First-principles data

formula	case	theory	remark	ΔE_bulk of the parent phase relative to the m-phase (P21/c) [meV per cation]
freestanding (001)-oriented antipolar Pbca HfO2 thin film with a thickness of 2 cation layers	indexed with a = 10.0 Å, b = 5.2 Å, c = 5.0 Å, no adsorbates	r2SCAN+rVV10	not checked against measurements	24.0
unsupported 4-cation-layer ZrO2 (110) slab cleaved from the tetragonal P42/nmc phase	Miller indices based on a 3.6 × 3.6 × 5.2 Å unit cell, in-plane lattice constants relaxed with symmetry imposed, areas taken before relaxation, unpassivated	r2SCAN on r2SCAN+rVV10 geometries	not checked against measurements	79.8
unsupported 6-cation-layer Hf0.5Zr0.5O2 (001) slab cleaved from the tetragonal P42/nmc phase	orientation given in the axes of a 3.6 × 3.6 × 5.2 Å cell, Hf planes alternating with Zr planes, 2 NH3 per surface, in-plane cell area 26 Å²	LDA on r2SCAN+rVV10 geometries	not checked against measurements	84.5